Calculated properties

The (101) surface of Sc4ZrNi5 (P4/mmm) (12.2 Å film) was studied in MACE-MPA-0 (machine-learned potential), where its surface formation energy equals 1.60 J/m2.